First-principles data

Formula & Space group & Method & Result \\
\hline
TiMo6Mn & R-3m & r2SCAN & formation energy -0.02 eV per atom \\
FePdP & Pnma & r2SCAN & formation energy -0.37 eV per atom \\
Cu3O4 & P2_1/c & r2SCAN+U & magnetization M 0.00 μB/atom \\
LiMn2Pd3 & I4_1/amd & r2SCAN & largest atomic magnetic moment 4.16 Bohr magnetons; volume magnetization μ0M 0.00 T; magnitude of the spin polarisation of the Fermi-level density of states 0.00 %; ferromagnetic stabilization energy relative to the lowest competing magnetic order -104 meV per magnetic atom \\